Computed values

We ran rev-vdW-DF2 on the cyclic fragment cyclo[CH₂CH₂CH₂CH₂CH₂CH₂CH₂CH₂] adsorbed at the Al/Cu-terminated (001) facet of η2-CuAl, with b < c < a and found that its ΔZPE of adsorption is -0.02 eV, its q_Bader(ads) is -0.11 e, its adsorbate-induced work function change, one adsorbate per 1.23 nm² is -0.27 eV and its maximum harmonic vibrational wavenumber of the adsorbate is 2976 cm^-1.
When AlH2(N(CH3)2) adsorbed on Al/Cu-terminated θ-CuAl2(101) is calculated with rev-vdW-DF2, the ΔZPE of adsorption is 0.04 eV, the q_Bader(ads) is -0.31 e, the adsorbate-induced work function change, one adsorbate per 1.41 nm² is -0.36 eV and the maximum harmonic vibrational wavenumber of the adsorbate is 3000 cm^-1.
When Al(dmap)I2 adsorbed on Al-terminated NiAl(100) (dmap: 1-dimethylamino-2-propoxide) is calculated with rev-vdW-DF2 (remark: some starts fell apart, so it may be short-lived), the ΔZPE of adsorption is -0.03 eV, the q_Bader(ads) is -1.55 e, the adsorbate-induced work function change, one adsorbate per 1.49 nm² is -0.41 eV and the maximum harmonic vibrational wavenumber of the adsorbate is 3024 cm^-1.
We ran rev-vdW-DF2 on AlH₃(N(CH₃)₃) adsorbate on the Al/Ru-terminated (110) surface of RuAl and found that its ΔZPE of adsorption is 0.02 eV, its q_Bader(ads) is 0.52 e, its adsorbate-induced work function change, one adsorbate per 1.01 nm² is -1.29 eV and its maximum harmonic vibrational wavenumber of the adsorbate is 3045 cm^-1.
We ran rev-vdW-DF2 on BH2I adsorbed on Mo(111) (remark: some starts fell apart, so it may be short-lived) and found that its ΔZPE of adsorption is 0.02 eV, its q_Bader(ads) is -0.08 e, its adsorbate-induced work function change, one adsorbate per 1.2 nm² is -0.24 eV and its maximum harmonic vibrational wavenumber of the adsorbate is 2697 cm^-1.
When SiF₂I₂ adsorbed on Si-terminated ZrSi₂(021) (c < a < b) is calculated with rev-vdW-DF2 (remark: some starts fell apart, so it may be short-lived), the ΔZPE of adsorption is 0.01 eV, the q_Bader(ads) is -0.11 e, the adsorbate-induced work function change, one adsorbate per 0.92 nm² is -0.02 eV and the maximum harmonic vibrational wavenumber of the adsorbate is 899 cm^-1.
We ran rev-vdW-DF2 on Hf(CH3O)(MeCp)2(CH3) adsorbed on Hf/N-terminated HfN(100) and found that its ΔZPE of adsorption is -0.06 eV, its q_Bader(ads) is -0.84 e, its adsorbate-induced work function change, one adsorbate per 1.54 nm² is -0.14 eV and its maximum harmonic vibrational wavenumber of the adsorbate is 3128 cm^-1.
We ran rev-vdW-DF2 on SiCl3CH3 adsorbed on Si/Ti-terminated Ti5Si3(0001) (remark: the program warned about an electronic state) and found that its ΔZPE of adsorption is 0.02 eV, its q_Bader(ads) is -0.12 e, its adsorbate-induced work function change, one adsorbate per 1.44 nm² is -1.11 eV and its maximum harmonic vibrational wavenumber of the adsorbate is 3041 cm^-1.